First-principles data

GdYN2 (110) surface [No. 123], 9.8 Å thin film by PBEsol -> surface energy 1.05 J/m2
ordered Zr0.5Ti0.5N (110) surface [No. 123], 6.7 Å thin film by PBEsol -> density of states within about 0.2 eV of the Fermi level 0.436 states/eV per atom